Task: estimate the ωB97M-V//ωB97X-D3(BJ) result for gaseous SiMe2(OtBu) (name: (tert-butoxo)dimethylsilicon).
Answer: silicon 3p content of the orbital containing the added electron in the relaxed negative ion 51 %, silicon 3s content of the orbital containing the added electron in the relaxed negative ion 20 %, carbon 2p content of the orbital containing the added electron in the relaxed negative ion 8 %, hydrogen 1s content of the orbital containing the added electron in the relaxed negative ion 7 %, oxygen 2p content of the orbital containing the added electron in the relaxed negative ion 7 % and weight of the relaxed anion's excess-electron orbital outside the span of the occupied free-atom shells 5 %

Task: estimate the ωB97M-V//ωB97X-D3(BJ) result for gaseous SiMe(vinyl) (name: methyl(vinyl)silicon).
Answer: silicon 3p content of the orbital containing the added electron in the relaxed negative ion 70 %, carbon 2p content of the orbital containing the added electron in the relaxed negative ion 26 % and r_rms of the extra electron's orbital in the relaxed anion 2.2 angstrom

Q: What does ωB97M-V//ωB97X-D3(BJ) give for gaseous Si(NH2)(OMe)2 (name: amidodimethoxosilicon)?
A: The silicon 3p content of the orbital containing the added electron in the relaxed negative ion is 43 %, the silicon 3s content of the orbital containing the added electron in the relaxed negative ion is 28 %, the oxygen 2p content of the orbital containing the added electron in the relaxed negative ion is 10 %, the nitrogen 2p content of the orbital containing the added electron in the relaxed negative ion is 7 % and the r_rms of the extra electron's orbital in the relaxed anion is 1.8 angstrom.

Q: What does ωB97M-V//ωB97X-D3(BJ) give for gaseous SiCl(SH) (name: chloro(sulfanyl)silicon)?
A: The silicon 3p content of the orbital containing the added electron in the relaxed negative ion is 84 %, the chlorine 3p content of the orbital containing the added electron in the relaxed negative ion is 7 % and the r_rms of the extra electron's orbital in the relaxed anion is 2.0 angstrom.

Task: estimate the ωB97M-V//ωB97X-D3(BJ) result for gaseous SiMeEt (name: ethyl(methyl)silicon).
Answer: silicon 3p content of the orbital containing the added electron in the relaxed negative ion 92 %, hydrogen 1s content of the orbital containing the added electron in the relaxed negative ion 6 % and r_rms of the extra electron's orbital in the relaxed anion 2.1 angstrom

Q: What does ωB97M-V//ωB97X-D3(BJ) give for gaseous Si(OSiH3) (name: (siloxo)silicon)?
A: The silicon 3p content of the orbital containing the added electron in the relaxed negative ion is 92 %, the oxygen 2p content of the orbital containing the added electron in the relaxed negative ion is 6 % and the r_rms of the extra electron's orbital in the relaxed anion is 2.1 angstrom.

Task: estimate the ωB97M-V//ωB97X-D3(BJ) result for gaseous SiH2(PH3) (name: dihydrido(phosphine)silicon).
Answer: silicon 3p content of the orbital containing the added electron in the relaxed negative ion 63 %, hydrogen 1s content of the orbital containing the added electron in the relaxed negative ion 15 %, phosphorus 3p content of the orbital containing the added electron in the relaxed negative ion 10 %, phosphorus 3s content of the orbital containing the added electron in the relaxed negative ion 6 %, weight of the relaxed anion's excess-electron orbital outside the span of the occupied free-atom shells 6 % and r_rms of the extra electron's orbital in the relaxed anion 2.6 angstrom

Q: What does ωB97M-V//ωB97X-D3(BJ) give for gaseous Si(SiH3)2 (name: bis(silyl)silicon)?
A: The silicon 3p content of the orbital containing the added electron in the relaxed negative ion is 86 %, the hydrogen 1s content of the orbital containing the added electron in the relaxed negative ion is 11 % and the r_rms of the extra electron's orbital in the relaxed anion is 2.0 angstrom.

Q: What does ωB97M-V//ωB97X-D3(BJ) give for gaseous SiMe2(NEtMe) (name: (ethylmethylamido)dimethylsilicon)?
A: The silicon 3p content of the orbital containing the added electron in the relaxed negative ion is 60 %, the silicon 3s content of the orbital containing the added electron in the relaxed negative ion is 20 %, the carbon 2p content of the orbital containing the added electron in the relaxed negative ion is 7 %, the hydrogen 1s content of the orbital containing the added electron in the relaxed negative ion is 7 % and the r_rms of the extra electron's orbital in the relaxed anion is 1.9 angstrom.

Task: estimate the ωB97M-V//ωB97X-D3(BJ) result for gaseous Si(SiH3)Cl2 (name: dichloro(silyl)silicon).
Answer: silicon 3p content of the orbital containing the added electron in the relaxed negative ion 52 %, silicon 3s content of the orbital containing the added electron in the relaxed negative ion 21 %, chlorine 3p content of the orbital containing the added electron in the relaxed negative ion 18 %, hydrogen 1s content of the orbital containing the added electron in the relaxed negative ion 4 %, weight of the relaxed anion's excess-electron orbital outside the span of the occupied free-atom shells 4 % and r_rms of the extra electron's orbital in the relaxed anion 2.1 angstrom